{"compound": "tetragonal Ga2PtRhSr", "space_group": "P4/nmm", "method": "r²SCAN", "interband ε2 (3 eV)": 8.2, "interband ε2 (5 eV)": 4.9}
{"compound": "orthorhombic InPtMg3", "space_group": "Pmmn", "method": "r²SCAN", "interband ε2 (0.5 eV)": 42, "interband ε2 (0.75 eV)": 36, "interband ε2 (1 eV)": 32, "interband ε2 (1.25 eV)": 34, "interband ε2 (1.5 eV)": 23, "interband ε2 (2 eV)": 14}
{"compound": "tetragonal InPd2Sc3", "space_group": "P4/mmm", "method": "r²SCAN", "interband ε2 (0.5 eV)": 30, "interband ε2 (0.75 eV)": 30, "interband ε2 (1 eV)": 17, "interband ε2 (1.25 eV)": 15, "interband ε2 (1.5 eV)": 13, "interband ε2 (2 eV)": 12}
{"compound": "tetragonal ZnAu4Cu2", "space_group": "I4/mmm", "method": "r²SCAN", "interband ε2 (0.5 eV)": 51, "interband ε2 (0.75 eV)": 51, "interband ε2 (1 eV)": 34, "interband ε2 (1.25 eV)": 18, "interband ε2 (1.5 eV)": 12, "interband ε2 (2 eV)": 8.5}
{"compound": "cubic Ag6LuO8Cl", "space_group": "Fm-3m", "method": "r²SCAN", "interband ε2 (0.5 eV)": 11, "interband ε2 (0.75 eV)": 6.6, "interband ε2 (1 eV)": 4.4, "interband ε2 (1.25 eV)": 2.6, "interband ε2 (1.5 eV)": 2.9, "interband ε2 (2 eV)": 6.1}
{"compound": "orthorhombic GaAg2BaSe4", "space_group": "I222", "method": "r2SCAN+rVV10", "interband ε2 (3 eV)": 3.9, "interband ε2 (5 eV)": 6.7}
{"compound": "monoclinic MnTaTi3", "space_group": "C2/m", "method": "r²SCAN", "interband ε2 (3 eV)": 21, "interband ε2 (5 eV)": 11}
{"compound": "trigonal Be2Co3Ge", "space_group": "P-3m1", "method": "r²SCAN", "interband ε2 (3 eV)": 12, "interband ε2 (5 eV)": 5.0}
{"compound": "monoclinic ZnCuIr", "space_group": "C2/m", "method": "r²SCAN", "interband ε2 (0.5 eV)": 99, "interband ε2 (0.75 eV)": 55, "interband ε2 (1 eV)": 49, "interband ε2 (1.25 eV)": 35, "interband ε2 (1.5 eV)": 25, "interband ε2 (2 eV)": 21}
{"compound": "monoclinic In2PtY8", "space_group": "C2/m", "method": "r²SCAN", "interband ε2 (0.5 eV)": 56, "interband ε2 (0.75 eV)": 41, "interband ε2 (1 eV)": 36, "interband ε2 (1.25 eV)": 28, "interband ε2 (1.5 eV)": 25, "interband ε2 (2 eV)": 16}
{"compound": "PtAg6", "space_group": "R-3m", "method": "r²SCAN", "interband ε2 (3 eV)": 5.2, "interband ε2 (5 eV)": 3.5}
{"compound": "monoclinic SnAg3Y2Se6", "space_group": "C2/m", "method": "r²SCAN", "interband ε2 (0.5 eV)": 0.55, "interband ε2 (0.75 eV)": 2.1, "interband ε2 (1 eV)": 6.1, "interband ε2 (1.25 eV)": 5.6, "interband ε2 (1.5 eV)": 5.3, "interband ε2 (2 eV)": 3.2}
{"compound": "orthorhombic AlZnAg", "space_group": "Imm2", "method": "r²SCAN", "interband ε2 (3 eV)": 14, "interband ε2 (5 eV)": 2.9}
{"compound": "tetragonal Al4Zn3CuCa2", "space_group": "P-4m2", "method": "r²SCAN", "interband ε2 (0.5 eV)": 49, "interband ε2 (0.75 eV)": 29, "interband ε2 (1 eV)": 16, "interband ε2 (1.25 eV)": 14, "interband ε2 (1.5 eV)": 14, "interband ε2 (2 eV)": 15}
{"compound": "tetragonal Ga4Rh3MgLa2", "space_group": "P-4m2", "method": "r²SCAN", "interband ε2 (3 eV)": 9.2, "interband ε2 (5 eV)": 6.4}
{"compound": "hexagonal InAg6Sb", "space_group": "P-6m2", "method": "r²SCAN", "interband ε2 (0.5 eV)": 90, "interband ε2 (0.75 eV)": 57, "interband ε2 (1 eV)": 46, "interband ε2 (1.25 eV)": 47, "interband ε2 (1.5 eV)": 31, "interband ε2 (2 eV)": 14}
{"compound": "cubic Rh3Hf", "space_group": "Pm-3m", "method": "r²SCAN", "interband ε2 (0.5 eV)": 30, "interband ε2 (0.75 eV)": 30, "interband ε2 (1 eV)": 58, "interband ε2 (1.25 eV)": 46, "interband ε2 (1.5 eV)": 36, "interband ε2 (2 eV)": 17}
{"compound": "monoclinic AuRhMg4", "space_group": "C2/m", "method": "r²SCAN", "interband ε2 (3 eV)": 12, "interband ε2 (5 eV)": 3.3}
{"compound": "monoclinic Ru2Y2Ge2C", "space_group": "C2/m", "method": "r²SCAN", "interband ε2 (0.5 eV)": 32, "interband ε2 (0.75 eV)": 34, "interband ε2 (1 eV)": 28, "interband ε2 (1.25 eV)": 23, "interband ε2 (1.5 eV)": 17, "interband ε2 (2 eV)": 15}
{"compound": "rhombohedral Bi8Au3Ni", "space_group": "R-3", "method": "r2SCAN+rVV10", "interband ε2 (3 eV)": 15, "interband ε2 (5 eV)": 5.0}
{"compound": "cubic ZrHf3CN3", "space_group": "Pm-3m", "method": "r²SCAN", "interband ε2 (0.5 eV)": 76, "interband ε2 (0.75 eV)": 19, "interband ε2 (1 eV)": 5.7, "interband ε2 (1.25 eV)": 2.9, "interband ε2 (1.5 eV)": 2.5, "interband ε2 (2 eV)": 2.2}
{"compound": "tetragonal In5IrY", "space_group": "P4/mmm", "method": "r²SCAN", "interband ε2 (3 eV)": 14, "interband ε2 (5 eV)": 6.5}
{"compound": "hexagonal NbTe2", "space_group": "P63/mmc", "method": "r2SCAN+rVV10", "interband ε2 (3 eV)": 9.4, "interband ε2 (5 eV)": 11}
{"compound": "Li3Pd4Ga2", "space_group": "P-3m1", "method": "r²SCAN", "interband ε2 (0.5 eV)": 51, "interband ε2 (0.75 eV)": 42, "interband ε2 (1 eV)": 27, "interband ε2 (1.25 eV)": 28, "interband ε2 (1.5 eV)": 22, "interband ε2 (2 eV)": 10}